[r²SCAN] CsCl-type RuGa: rms displacement along one axis at 0 K (Ru) = 0.036 Å, rms displacement along one axis at 0 K (Ga) = 0.038 Å